| Compound | Space group | Method | Result |
|---|---|---|---|
| cubic rubidium protactinium tantalum selenide Rb<sub>2</sub>PaTaSe<sub>6</sub> | Fm-3m | hybrid DFT (HSE06) | computed band-gap energy 0.34 eV |
| orthorhombic manganese tungsten iodide MnWI<sub>5</sub> | Cmme | r2SCAN+U+rVV10 | magnetization M 0.00 Bohr magnetons per atom |